Calculated properties

1. KLu2NbO6 (R3, No. 146): HSE06+BSE (remark: doubtful) E_b (lowest direct exciton) 1.166 eV, first bright exciton energy E_X 4.431 eV, 589 nm refractive index with excitonic contributions included 2.106
2. CsGeF3 (P21/m, No. 11): HSE06+BSE E_b (lowest direct exciton) 1.633 eV, first bright exciton energy E_X 3.277 eV, 589 nm refractive index with excitonic contributions included 1.774
3. CsSnAlF6 (P1): HSE06+BSE E_b (lowest direct exciton) 1.475 eV, first bright exciton energy E_X 4.598 eV, 589 nm refractive index with excitonic contributions included 1.736
4. MgH4O2Cl2 (C2/m): HSE06+BSE E_b (lowest direct exciton) 0.817 eV, first bright exciton energy E_X 5.998 eV, 589 nm refractive index with excitonic contributions included 1.714